{"formula": "CuAu-I ordered In0.5Ga0.5As", "sg": "P-4m2", "case": "vacancy–vacancy complex (V_Ga–V_As), atomically ordered alloy, global-minimum geometry for each charge state q", "xc": "HSE06 hybrid DFT", "remark": "a charge isn't stable at this strain; not checked against measurements", "hydrostatic strain-induced shift in formation energy for charge state q = -2 at ΔV/V = +1.5%, with E_F at the valence band maximum [meV]": 150, "change in defect formation energy at +2% biaxial strain in the (001) plane for charge state -2, with the Fermi level at the VBM [meV]": 272}
{"formula": "anatase TiO2", "sg": "I41/amd", "case": "Fe on Ti's site, in its lowest form at each charge", "xc": "HSE06 hybrid DFT", "remark": "an unsure charge correction; the supercell may bias an open shell's anisotropy; not checked against measurements", "hydrostatic strain-induced shift in formation energy for charge state q = -1 at ΔV/V = +1.5%, with E_F at the valence band maximum [meV]": -38, "change in defect formation energy at +2% biaxial strain in the (001) plane for charge state -1, with the Fermi level at the VBM [meV]": -124, "ΔE_f (q = -1, E_F = E_VBM) at +1% strain under uniaxial stress along [100] [meV]": -23}
{"formula": "zinc-blende InP", "sg": "F-43m", "case": "interstitial P, in its lowest form at each charge", "xc": "HSE06 hybrid DFT", "remark": "a charge isn't stable at this strain", "hydrostatic strain-induced shift in formation energy for charge state q = -1 at ΔV/V = +1.5%, with E_F at the valence band maximum [meV]": -148}
{"formula": "zinc-blende ZnS", "case": "vacancy–vacancy complex (V_S–V_S), lowest formation energy configuration for each q", "xc": "HSE06 hybrid DFT", "remark": "not checked against measurements", "hydrostatic strain-induced shift in formation energy for charge state q = -2 at ΔV/V = +1.5%, with E_F at the valence band maximum [meV]": 252, "strain-induced change in formation energy of the defect in charge state -2 with the Fermi level at the valence band maximum, most favourable orientation, (001) biaxial strain of -2% [meV]": -628, "change in defect formation energy at -1% strain under uniaxial stress along [110] for charge state -2, most favorable orientation, Fermi level at the VBM [meV]": -216, "change in defect formation energy at +1% strain under uniaxial stress along [110] for charge state -2, most favorable orientation, Fermi level at the VBM [meV]": -30}